crystal & symmetry & method & result \\
\hline
LaNaO6Ta2 & Fm-3m, no. 225 & DFT (r2SCAN) & density 8.013 g/cm³; mean distance to the nearest neighbour 2.168 Å; lattice constant a 8.009 Å; mean distance from the Na site to its 12 nearest neighbours 2.832 Å \\
Fe5Ni2 & C2/m, no. 12 & DFT (PBEsol) & mean distance from the Ni site to its 8 nearest neighbours 2.438 Å \\
Co2Fe9Pd & P4/mmm, no. 123 & DFT (r2SCAN) & volume 12 Å³ per atom \\
C14H4S12 & P-1, no. 2 & HSE06+D3(BJ) & computed smallest direct gap 2.024 eV \\